An O atom (bonded to 1 In, 1 Ga and 1 Zn; 2.87 Å from the defect) at an O vacancy holding one H (charge -1; as H on metal; the missing O was bonded to 1 Ga and 2 Zn; nearest metals Zn at 1.6 Å, Ga at 1.7 Å, Zn at 2.1 Å, Zn at 2.8 Å and Zn at 3.7 Å) in amorphous InGaZnO4 of low density (5.24 g/cm³) was studied in LAK on r2SCAN geometries (remark: such values missed their lab check; a learned potential made the glass; it may ionize in a larger cell; metals trap two of the electrons, and in HSE06 such forms are almost never as stable as charge +1), where its NQCC C_Q for ¹⁷O equals 4.23 MHz.
Within r2SCAN+rVV10, the reaction SiH2Cl2(g) → SiHCl2* + H* (dissociative adsorption) at neighbouring atoms of two dimers in one row (bare Si and bare Si) on otherwise H-covered Si(001)-2×1 (2.36 nm² cell) (remark: this method missed its lab check on barriers; a barrierless path may exist) is found to have an activation energy from the adsorbed state of 0.12 eV, an ETS relative to separated reactants of -0.26 eV, a reverse barrier of 2.33 eV and an overall energy barrier (largest rise from any state to a later one) of 0.12 eV.
Within ωB97M-V//ωB97X-D3(BJ), the reaction MoCl5(OH)⁺(g, rearranged) → MoCl4(OH)⁺(g) + Cl(g) (remark: not checked against measurements) is found to have a reaction energy for dissociation at 0 K of 1.48 eV.
A C atom (bonded to H and 2 C, and to Ti of the surface; one of 2 alike) of intact adsorbed thiophene on pristine TiN (100) facet (at a coverage of 0.86/nm²) was studied in r2SCAN on r2SCAN+rVV10 geometries, where its Q_Bader of C (ground state) equals -0.09 e, its q_Bader(C) with the core hole (hole charge included) equals -1.26 e and its change in adsorbate Bader electron population from the ground state to the core-hole state (overestimates electron transfer) equals 0.68.
Within r2SCAN, Co at the Σ13 symmetric tilt grain boundary of fcc Cu with boundary plane (510) and tilt axis [001] (replacing copper 2.8 Å from the grain-boundary plane, one solute atom for every 0.98 nm²) (remark: this method missed its lab check) is found to have an energy of the segregated solute minus that of the solute on a substitutional site in bulk Cu of 0.04 eV.
Within ωB97M-V//ωB97X-D3(BJ), gaseous SiCl3(OPh) (name: trichloro(phenoxy)silane) is found to have a Cl 3p component of the MO hosting the attached electron after geometry relaxation of the anion of 38 %, a Si 3s component of the MO hosting the attached electron after geometry relaxation of the anion of 29 %, a Si 3p component of the MO hosting the attached electron after geometry relaxation of the anion of 24 %, a fraction of the excess-electron orbital not spanned by the occupied free-atom shells at the anion equilibrium geometry of 4 % and an rms radius of the anion orbital holding the extra electron after geometry relaxation of 2.1 Å.
An In atom (neighbours O at 2.15, 2.16, 2.19, 2.20 and 2.32 Å; nearest metal In at 3.09 Å; 2.14 Å from the defect) with the most spin in its sphere at an O vacancy (charge +1; the missing O was bonded to 4 In; nearest metals In at 2.1 Å, In at 2.2 Å, In at 2.3 Å, In at 2.7 Å and Ga at 3.6 Å) in amorphous In-Ga oxide (In:Ga = 2:1) was studied in LAK on r2SCAN geometries (remark: a learned potential made the glass; this form is never the stable one in HSE06), where its atomic s spin population ρs in the PAW sphere equals 0.069 electrons, its p component of the local spin magnetization in the PAW sphere equals 0.065 electrons and its local d spin magnetization in the PAW sphere equals 0.009 electrons.
Within r2SCAN+rVV10, the ligand transfer F* + AlCl(CH3)2 → CH3* + AlFCl(CH3), which hands CH3 to a top Si atom (originally bonded to 3 O and 1 F) on SiO2(101) (α-cristobalite) with 4.9 F nm⁻² (1.63 nm² surface cell) (remark: not checked against measurements) is found to have an initial-state adsorption energy E_ads (negative values indicate binding) of -0.59 eV, a ΔE_rxn (separated reactants → separated products) of -0.58 eV, a final-state energy before desorption, relative to the separated reactants of -1.23 eV and an energy to desorb the gaseous product of 0.65 eV.
The band of the bend of OH bonded to two Hf (the 3rd highest in wavenumber of 3 such; 2 modes per cell) at the reacting site after the step O-H* + SiMe3(NMe2) → O-SiMe3* + HNMe2 on hydroxylated monoclinic HfO2(001), with 7.6 bridging OH per nm² (1.1 nm² cell) was studied in PBEsol (remark: not checked against measurements; the product may have lower forms; rough, from few k-points), where its infrared intensity per cell, sum of the two in-plane polarizations equals 330 km/mol.
Within PBEsol (partly with r2SCAN force constants) + T-matrix and Boltzmann transport, Sn on C's site in 4H-SiC in P63mc (4H polytype, hexagonal (h) C site, neutral, 1e20 defects/cm³, averaged over directions) (remark: the same calculation in r2SCAN missed its lab check; from a small supercell, whose images affect the defect strongly) is found to have a κL (300 K, defect mass perturbation only) of 149 W/(m·K) and a κL (300 K, defect IFC perturbation only) of 255 W/(m·K).
wurtzite AlN with Hf on 4.17% of the cation sites and C on 4.17% of the anion sites (stress-free, one quasi-random Al46Hf2C2N46 cell, single domain) was studied in r2SCAN (remark: not checked against measurements), where its e33 piezoelectric coefficient equals 1.92 C m⁻², its e31 piezoelectric coefficient equals -0.66 C m⁻², its e15 piezoelectric coefficient equals -0.26 C m⁻² and its effective e31 of a clamped film equals -1.25 C m⁻².
Within r2SCAN, the H-decorated N dangling bond at an Si–N–Si site close to the Si3N4-on-Si(001) interface (3.1 Å into the a-Si3N4 from interface 1) (remark: one site in one model; a lower structure may be missing; not checked against measurements) is found to have an E(products) − E(reactants) for passivation by atom exchange with molecular H2, with εF at silicon midgap of -1.57 eV.
Within HSE06, the point defect Au_Al in alpha-aluminium oxide (in the q = +2 charge state) is found to have a distance between Au and its 3 nearest O neighbours of 1.96 Å, a k_stretch(Au–O) for the 3 nearest O atoms of 18.7 eV/Å², a distance from Au to each of its 4th through 6th closest O neighbors of 1.97 Å and a radial spring constant between gold and the 4th to 6th closest oxygen atoms of 17.0 eV/Å².
the magnesium–lead neutral-atom pair in isolation (lowest-energy state found, μ > 0 for Pb(δ+) polarity) was studied in scalar-relativistic r2SCAN, where its dipole moment at a separation of 0.25 Å equals -4.58 D, its dipole moment at a separation of 0.3 Å equals -4.09 D, its dipole moment at a separation of 0.35 Å equals -1.91 D, its dipole moment at a separation of 0.4 Å equals -0.61 D, its dipole moment at a separation of 0.45 Å equals 0.51 D and its dipole moment at a separation of 0.5 Å equals 1.55 D.
The point defect Fe_Ge in ordered Ge0.25Si0.75 in P-4m2, tetragonal (atomically ordered alloy) was studied in HSE06, where its nearest-neighbor Fe-Si distance (charge state 0) equals 2.39 Å, its Fe dopant offset from the lattice site at q = 0 equals 0.02 Å, its nearest-neighbor Fe-Si distance (charge state -1) equals 2.38 Å and its Fe dopant offset from the lattice site at q = -1 equals 0.01 Å.
the reaction HI* → H* + I* on Si-terminated hexagonal MoSi2(10-11) was studied in harmonic transition-state theory on rev-vdW-DF2 (remark: this method missed its lab check on barriers; the surface itself rearranges), where its common logarithm of the rate constant of the back reaction in s⁻¹ per site, at 300 °C and unit coverages equals -1.3.
Within r2SCAN + Landauer transport, P substituting for Sc at the Σ3 (112)[1-10] symmetric tilt grain boundary in L12 Al3Sc (number of solute atoms per unit GB area = 1.22 nm⁻²) (remark: this method missed its lab check on pure metals' clean boundaries; may not be converged) is found to have a solute-induced increase in specific grain boundary resistance of 0.010 fΩ m², a Sharvin-corrected specific resistance of 1.79 fΩ m², a mean electron reflection probability of 50.1 % and a conductance per area from the Landauer formula of 0.2803 ×10¹⁵ S/m².
Within ωB97X-D3(BJ), the product complex of the gas-phase reaction Hf(CH3)2Cp2 + Si(OH)(OSiH3)3 → Hf(CH3)Cp2(OH) + Si(CH3)(OSiH3)3 (singlet; second reactant: a molecular model of a lone silanol; surface modeled: silica) is found to have a length of the Hf–C bond that is cleaved in the reaction of 4.29 Å, a MBO of the Hf–C bond that breaks in the reaction of 0.00, a length of the Si–O bond that is cleaved in the reaction of 3.21 Å, a MBO of the Si–O bond that breaks in the reaction of 0.05, a Hf–O distance (bond formed in the reaction) of 1.99 Å and a hafnium-oxygen bond order from Mayer analysis for the bond that the reaction forms of 1.03.
Within PBEsol, the Σ33 [11-2](714) symmetric tilt boundary in RuAl (CsCl structure) (remark: not checked against measurements; the work of separation may be too high) is found to have an ideal work of separation of 3.87 J/m².
The (Mg_Zn + V_Zn) complex in zinc monoxide (ZnO) (charge -1, spin 1/2, about Cs symmetry, nucleus: Zn with 4 O at 1.96 to 1.99 Å, 3.56 Å from the atom with the most spin, mean of 2 alike) was studied in PBEsol on HSE06 geometries, where its eQV_zz/h (⁶⁷Zn) equals 2.80 MHz and its N↑ − N↓ in the atom's Voronoi cell equals 0.001 electrons.
Within HSE06 + Boltzmann transport with a constant relaxation time, LuAu3Al7 intermetallic in R-3c, rhombohedral (cell and coordinates from the r²SCAN meta-GGA) (remark: the same calculation in r2SCAN missed its lab check on Hall coefficients for a constant mean free path; so anisotropic that a polycrystal's value can lie far from the mean) is found to have a weak-field ordinary Hall coefficient at 295 K with the magnetic field along the a axis of 8.47 ×10⁻¹⁰ m³/C, a low-field ordinary Hall coefficient RH at 295 K for B ∥ c of 0.666 ×10⁻¹⁰ m³/C and a direction-averaged initial slope dρ_H/dB of the ordinary Hall resistivity at 295 K (negative if electron-like) of 5.87 ×10⁻¹⁰ m³/C.
The (Si_Mo + V_Mo) complex in molybdenum (Mo) (at the lowest point of the migration energy curve) was studied in r2SCAN (remark: a rival form or path lies close; the same calculation in PBEsol missed its lab check), where its relaxation volume equals -8.9 Å³.
Within rev-vdW-DF2, AsCl3(s) (molecular solid, space group P212121, 4 formula units in the primitive cell) (remark: this method missed its lab check on differences between like compounds; probably too high, as the crystal has no thermal expansion or disorder) is found to have a sublimation entropy ΔS_sub at 298 K and 1 bar of 164 J/(mol K).
a proton bound to O at the 180° domain wall on (010) in polar orthorhombic (Pca21) HfO2 (with the tetragonal pattern reversed and the polar layers in register, which is locally Pbca, charge +1, defect at (0.25, 0.75, 0.25) of the non-polar parent's cell, 3-fold O site, one defect per 53 Å² of wall) was studied in r2SCAN on r2SCAN+rVV10 geometries (remark: not checked against measurements; uncorrected for its images' field, which can attract the wall), where its defect-to-DW binding energy (positive means attraction) equals 0.014 eV and its absolute difference in defect energy between the two domains equals 0.003 eV.